First-principles data

Compound & Space group & System & Functional & Result & measured \\
\hline
EuIrPb & P4/nmm & under 4 GPa & DFT (PBEsol) & cell length a 4.412 Å; c lattice constant 7.030 Å; density ρ 13.38 g/cm3; average distance from each atom to its closest neighbor 2.862 Å; avg. NN distance at the Eu site (8 neighbors) 3.098 Å & - \\
Ag3LaGa2O6 & C2/m & - & HSE06 hybrid DFT & cell length a 5.579 Å; b-axis length 9.685 Å; c lattice constant 6.494 Å; density ρ 6.882 g/cm3; average distance from each atom to its closest neighbor 2.070 Å; angle between the a and c axes of the conventional cell 106.3 degrees & - \\
MgO16P4Sn2Zn & C2/m & under biaxial strain of +3% in the (001) plane & r2SCAN meta-GGA & cell length a 15.56 Å; b-axis length 5.433 Å; c lattice constant 7.831 Å; density ρ 4.071 g/cm3; average distance from each atom to its closest neighbor 1.608 Å; shortest O nearest-neighbour distance 1.490 Å & - \\
4H-S2Sn & - & +2% [11-20] uniaxial strain & HSE06+D3 & cell length a 3.653 Å; c lattice constant 12.10 Å; density ρ 4.287 g/cm3; average distance from each atom to its closest neighbor 2.542 Å; shortest Sn nearest-neighbour distance 2.542 Å; longest Sn bond length in the first coordination shell 2.576 Å & unstrained S2Sn (berndtite-4H, P63mc): a = 3.65, c = 11.8 Å; unstrained S2Sn (α): density = 4.5 g/cm³ \\
Br6Cs2KY & I4/mmm & - & HSE06 hybrid DFT & cell length a 11.86 Å; density ρ 3.474 g/cm3; average distance from each atom to its closest neighbor 3.100 Å & - \\
MgHg2Zn2Te5 & R3m & - & r2SCAN meta-GGA & cell length a 4.505 Å; c lattice constant 110.4 Å; density ρ 6.134 g/cm3; average distance from each atom to its closest neighbor 2.722 Å & - \\
AlBHgO6Sn & R3 & - & DFT (PBEsol) & cell length a 5.117 Å; c lattice constant 15.65 Å; density ρ 6.362 g/cm3; average distance from each atom to its closest neighbor 1.678 Å & - \\
As3MoPW & Cm & - & r2SCAN meta-GGA & cell length a 8.932 Å; b-axis length 3.302 Å; c lattice constant 7.672 Å; density ρ 9.061 g/cm3; average distance from each atom to its closest neighbor 2.480 Å; angle between the a and c axes of the conventional cell 119.9 degrees & - \\